{"formula": "2H-CuGaO2", "sg": "P63/mmc", "case": "+1.6% biaxial strain in the (0001) plane", "xc": "PBE", "lattice strain Δd/d0 of the (0001) planes [%]": -0.652}
{"formula": "Pb₆S₅Se", "sg": "P3̄m1", "case": "-2.4% biaxial strain in the (0001) plane", "xc": "PBE", "lattice strain Δd/d0 of the (0001) planes [%]": 2.370}
{"formula": "AlBNP", "sg": "P6̄m2", "case": "+0.75% biaxial strain in the (0001) plane", "xc": "PBE+D3(BJ)", "lattice strain Δd/d0 of the (0001) planes [%]": -0.223}
{"formula": "TaW3Mo2N6", "sg": "P3m1", "case": "-1.6% biaxial strain in the (0001) plane", "xc": "r2SCAN", "lattice strain Δd/d0 of the (0001) planes [%]": 1.075}
{"formula": "In₂GaAlO₆", "sg": "P6̄m2", "case": "+1% biaxial strain in the (0001) plane", "xc": "PBEsol", "lattice strain Δd/d0 of the (0001) planes [%]": -0.921}
{"formula": "WMoS₃Se", "sg": "P3m1", "case": "-3% biaxial strain in the (0001) plane", "xc": "PBE+D3(BJ)", "lattice strain Δd/d0 of the (0001) planes [%]": 1.087}
{"formula": "α-quartz SiO2", "sg": "P3221", "case": "-0.5% biaxial strain in the (0001) plane", "xc": "r2SCAN", "lattice strain Δd/d0 of the (0001) planes [%]": 0.139}
{"formula": "SrHfCO", "sg": "R3m", "case": "-2.4% biaxial strain in the (0001) plane", "xc": "PBE", "lattice strain Δd/d0 of the (0001) planes [%]": 1.096}
{"formula": "Zr₂Ti₃N₅", "sg": "R3̄m", "case": "+0.5% biaxial strain in the (0001) plane", "xc": "PBE", "lattice strain Δd/d0 of the (0001) planes [%]": -0.388}
{"formula": "1T-HfS2", "sg": "P-3m1", "case": "-1% biaxial strain in the (0001) plane", "xc": "PBE+D3(BJ)", "lattice strain Δd/d0 of the (0001) planes [%]": 0.378}
{"formula": "GaAlP₂", "sg": "R3m", "case": "-3% biaxial strain in the (0001) plane", "xc": "PBE", "lattice strain Δd/d0 of the (0001) planes [%]": 1.106}
{"formula": "Mo3ReS8", "sg": "P-6m2", "case": "-1.5% biaxial strain in the (0001) plane", "xc": "PBE+D3(BJ)", "lattice strain Δd/d0 of the (0001) planes [%]": 0.845}
{"formula": "WMoSeTe₃", "sg": "P3m1", "case": "-2.25% biaxial strain in the (0001) plane", "xc": "rev-vdW-DF2", "lattice strain Δd/d0 of the (0001) planes [%]": 1.122}
{"formula": "TiNbAlC", "sg": "P3̄m1", "case": "+0.75% biaxial strain in the (0001) plane", "xc": "PBEsol", "lattice strain Δd/d0 of the (0001) planes [%]": -0.446}
{"formula": "MoNbSe₄", "sg": "P6̄m2", "case": "-1.6% biaxial strain in the (0001) plane", "xc": "PBE+D3(BJ)", "lattice strain Δd/d0 of the (0001) planes [%]": 0.633}
{"formula": "wurtzite SiGe", "case": "+2.4% biaxial strain in the (0001) plane", "xc": "r2SCAN", "lattice strain Δd/d0 of the (0001) planes [%]": -0.539}